DFT results

Formula	Case	Theory	Remark	Fermi-contact hyperfine coupling a for silicon-29 [MHz]	²⁹Si anisotropic hyperfine parameter b (with A∥ = a + 2b) [MHz]
4H-silicon carbide	nearest-neighbor As_Si–F_C pair, 4H polytype, charge +1, spin 1/2, on the hexagonal site of Si and the quasi-cubic site of C, about C1 symmetry, nucleus: Si with 3 C at 1.86 to 1.88 Å, with the most spin	PBEsol on HSE06 geometries	the isotropic part lacks core polarization	-305	-48.5